Computed values

When a C atom (in C6H15O3Ti; bonded to H, O and 2 C; one of 2 alike) of the adsorbed product of the step O-Ti(OiPr)3* + H2O → O-Ti(OH)(OiPr)2* + iPrOH (earlier: Ti(OiPr)4 binds at O-H and loses OiPr as iPrOH) on hydroxylated m-HfO2(-111) slab with 2.3 singly coordinated and 2.3 bridge-bonded OH groups per nm² of surface (at a coverage of 0.76/nm²) is calculated with HSE06 ΔSCF on r2SCAN+rVV10 geometries (remark: not checked against measurements; the product may have lower forms), the core-level C 1s binding-energy shift (relative to C bonded to H, O and 2 C in gaseous Ti(OiPr)4) is -0.44 eV.

We ran PBEsol ΔSCF on r2SCAN geometries on C on O's site next to Y on Zr's site in monoclinic ZrO2 (space group P21/c) (charge -1, on the O site with 4 Zr at 2.15 to 2.27 Å, atom: C with 1 O at 1.57 Å, 3 Zr at 2.09 to 2.32 Å and 1 Y at 2.44 Å, part of the defect) (remark: such values missed their lab check; less sure, as charge may have moved towards the hole) and found that its core-level C 1s binding-energy shift (relative to interstitial C at charge +4) is -8.80 eV.

When a C atom (in a molecule with no bond to the surface; bonded to H and 2 C; one of 5 alike) of intact adsorbed aniline on α-cristobalite SiO2(101) slab with single (Q3) silanols at a coverage of 4.9 nm⁻² (at a coverage of 0.61/nm²) is calculated with r2SCAN ΔSCF on r2SCAN+rVV10 geometries (remark: not checked against measurements), the core-level C 1s binding-energy shift (relative to C bonded to H and 2 C in gaseous aniline, a mean over 5 such atoms) is 0.31 eV, the initial-state part of the C 1s shift (relative to C bonded to H and 2 C in gaseous aniline, a mean over 5 such atoms) is 0.92 eV and the final-state (screening) part of the C 1s shift (relative to C bonded to H and 2 C in gaseous aniline, a mean over 5 such atoms) is -0.61 eV.

We ran PBEsol ΔSCF on r2SCAN+rVV10 geometries on a C atom (in C14H18Ru; bonded to 2 H and 2 C; one of 2 alike) of reacted Ru(EtCp)2 (rearranged) on bare Ru(0001) (coverage 0.99 per nm²) (remark: not checked against measurements; other products may be lower; the hole is probably overscreened in this small cell; a charge-transfer final state, so the main line may lie higher) and found that its core-level C 1s binding-energy shift (relative to C bonded to 2 H and 2 C in gaseous Ru(EtCp)2, after adding the adsorbate-free surface's work function) is 0.26 eV.